Formula, Space group, System, experimental value, Functional, Remark, Result
rhombohedral PbSiGe₂, No. 160, -, -, PET-MAD-S 1.6 (machine-learned potential), -, volume 26.5 Å³/atom
Si5C3, P-43m, -, -, revPBE, -, energy of mixing from Si and C in the Fd-3m structure 159.3 meV/atom
orthorhombic BaCuO₂ (001), No. 63, t_film = 6.0 Å, -, MACE-MPA-0 (machine-learned potential), -, surface energy 0.63 J/m2
brucite MgH₂O₂, No. 164, "two-dimensional crystal, 3-layer slab", -, PBE+rVV10L, -, ionization energy 4.45 eV
monoclinic HgPSe₃, No. 15, -, -, HSE06@PBE, -, calculated band gap 1.89 eV
Hf2Zr2S4Te3Se, -, sheet, -, PBEsol, -, work function 5.14 eV
Na8IrPtO8, P4/m, -, -, r2SCAN, doubtful: it includes the strain energy of another functional's geometry, energy of mixing from Na4IrO4 and Na4PtO4 in the I4/m structure -9.087 meV/atom
zincblende CdTe, -, "point defect V_Te⁰, 32 atoms per supercell", "undoped CdTe (cubic, F-43m): band gap = 1.44 eV (direct)", LDA, -, calculated widest gap near the Fermi level 1.093 eV; calculated gap between filled and empty levels 1.093 eV
NbTiAl10, P312, "Zn substituting for Al (site 2 of 5), 1 in 30", -, LDA, -, density of states within about 0.4 eV of the Fermi level 0.638 states/eV per atom
rhombohedral BiSbSeTe₂, No. 160, "two-dimensional crystal, 2-layer slab", -, revPBE+D3(BJ), -, cleavage energy 0.68 J/m2
monoclinic InGa₃Se₄, No. 8, "two-dimensional crystal, 1-layer", -, HSE06@PBE, doubtful, electron affinity 3.64 eV
tetragonal Ti₄CN (100), No. 119, t_film = 4.2 Å, -, MACE-MPA-0 (machine-learned potential), -, surface energy 2.01 J/m2
HfSiO4, F-43m, "(110) surface, 5.8 Å film", -, PBE, -, surface energy 1.50 J/m2
tetragonal TaTeF₂, No. 123, "point defect V_Ta⁰, 32 atoms per supercell", -, r2SCAN, -, density of states within about 0.4 eV of the Fermi level 0.435 states/eV per atom
rhombohedral CdGeBr₆, No. 146, "two-dimensional crystal, 2-layer slab", -, PBE+D3(BJ), -, electron affinity 5.51 eV
Hf2S3Se, P3m1, "In substituting for Hf (next to 6 S), 1 in 8", -, TPSS, -, calculated widest gap near the Fermi level 0.682 eV; calculated gap between filled and empty levels 0.000 eV